First-principles data

manganese aluminate spinel (#227) by r²SCAN+U, under hydrostatic pressure → bulk modulus K under hydrostatic loading 199 GPa
wakefieldite-(Nd) (neodymium vanadate) by r²SCAN, under hydrostatic pressure → bulk modulus K under hydrostatic loading 125 GPa